When Li4Ba3As4 [Immm] is calculated with r2SCAN meta-GGA, the density ρ is 4.58 g/cc, the E_hull (compound itself excluded from the hull) is -3 meV atom⁻¹ and the cohesive energy (E_coh) is 3.29 eV/atom.

We ran r2SCAN+rVV10 on RaPo [Fm-3m] and found that its density ρ is 7.28 g/cc, its E_hull (compound itself excluded from the hull) is -265 meV atom⁻¹ and its cohesive energy (E_coh) is 3.81 eV/atom.

We ran optB86b-vdW on In2SbTe4 [R-3m] and found that its density ρ is 6.49 g/cc, its E_hull (compound itself excluded from the hull) is 23 meV atom⁻¹ and its DOS(E_F) is 0.29 per eV per atom.

We ran r2SCAN+rVV10 on PaTe5 [Cmcm] and found that its density ρ is 6.51 g/cc, its E_hull (compound itself excluded from the hull) is 70 meV atom⁻¹, its cohesive energy (E_coh) is 3.70 eV/atom and its DOS(E_F) is 0.55 per eV per atom.

We ran r2SCAN meta-GGA on BaAu2Ge2 [I4/mmm] and found that its density ρ is 9.83 g/cc, its E_hull (compound itself excluded from the hull) is 14 meV atom⁻¹, its cohesive energy (E_coh) is 3.85 eV/atom and its DOS(E_F) is 0.35 per eV per atom.

When CuCsO2 [R-3] is calculated with r2SCAN+U, the density ρ is 4.68 g/cc.

When FeZnO2 [Fdd2] is calculated with r2SCAN+U, the density ρ is 5.25 g/cc and the E_hull (compound itself excluded from the hull) is 54 meV atom⁻¹.

When Au2CuO4 [P2_1/c] is calculated with r2SCAN+U, the density ρ is 9.98 g/cc and the E_hull (compound itself excluded from the hull) is -9 meV atom⁻¹.

We ran r2SCAN+U on PbV2O5 [Pmmn] and found that its density ρ is 6.03 g/cc and its E_hull (compound itself excluded from the hull) is -5 meV atom⁻¹.

When InTl3Sb2Te2Se4 [C2/m] is calculated with r2SCAN meta-GGA, the density ρ is 7.08 g/cc, the E_hull (compound itself excluded from the hull) is 21 meV atom⁻¹ and the cohesive energy (E_coh) is 2.79 eV/atom.

When TlSrSb3Si2O13 [P-31m] is calculated with rev-vdW-DF2, the density ρ is 4.90 g/cc.

When chalcopyrite AgGaS2 [I-42d] is calculated with r2SCAN meta-GGA, the density ρ is 4.66 g/cc, the E_hull (compound itself excluded from the hull) is -71 meV atom⁻¹ and the cohesive energy (E_coh) is 3.54 eV/atom. Measurements on it find a density of 4.7 g/cm³.

We ran r2SCAN meta-GGA on HfTa2Fe3Sb3 [Imm2] and found that its density ρ is 11.13 g/cc, its E_hull (compound itself excluded from the hull) is 46 meV atom⁻¹, its cohesive energy (E_coh) is 5.10 eV/atom and its DOS(E_F) is 0.47 per eV per atom.

When CaF2-type Al2Pt is calculated with r2SCAN meta-GGA, the density ρ is 8.06 g/cc, the cohesive energy (E_coh) is 5.26 eV/atom and the DOS(E_F) is 0.379 per eV per atom. Measurements on it find a density of 7.963 g/cm³ (X-ray).

When LiLaSn [F-43m] is calculated with r2SCAN meta-GGA, the density ρ is 5.43 g/cc, the cohesive energy (E_coh) is 3.56 eV/atom and the DOS(E_F) is 0.108 per eV per atom.

We ran r2SCAN meta-GGA on WBe3N4 [P-43m] and found that its density ρ is 6.20 g/cc, its E_hull (compound itself excluded from the hull) is 21 meV atom⁻¹ and its cohesive energy (E_coh) is 5.77 eV/atom.

We ran r2SCAN meta-GGA on NbTi2Al2LiO10 [Amm2] and found that its density ρ is 3.86 g/cc, its E_hull (compound itself excluded from the hull) is 51 meV atom⁻¹ and its cohesive energy (E_coh) is 6.42 eV/atom.

We ran optB86b-vdW on SnPt3K2S6 [R-3m] and found that its density ρ is 5.76 g/cc and its E_hull (compound itself excluded from the hull) is -10 meV atom⁻¹.

When Hg2La [P6/mmm] is calculated with r2SCAN meta-GGA, the density ρ is 11.26 g/cc, the E_hull (compound itself excluded from the hull) is -23 meV atom⁻¹, the cohesive energy (E_coh) is 2.20 eV/atom and the DOS(E_F) is 0.70 per eV per atom.

We ran r2SCAN meta-GGA on Ta4TiGe3 [I4/mcm] and found that its density ρ is 12.62 g/cc, its E_hull (compound itself excluded from the hull) is -37 meV atom⁻¹, its cohesive energy (E_coh) is 6.54 eV/atom and its DOS(E_F) is 0.19 per eV per atom.

We ran GGA-PBEsol on Pt4TiZr3 [P1] and found that its density ρ is 12.72 g/cc, its E_hull (compound itself excluded from the hull) is 29 meV atom⁻¹ and its DOS(E_F) is 0.58 per eV per atom.

We ran r2SCAN+U on Fe4BiLa3O12 [R3] and found that its density ρ is 7.09 g/cc.

When VNbO5 [P4] is calculated with r2SCAN+rVV10, the density ρ is 4.13 g/cc, the E_hull (compound itself excluded from the hull) is 15 meV atom⁻¹ and the cohesive energy (E_coh) is 6.43 eV/atom.

We ran r2SCAN+rVV10 on AuAgSb2Te2 [Cc] and found that its density ρ is 8.02 g/cc and its E_hull (compound itself excluded from the hull) is 31 meV atom⁻¹.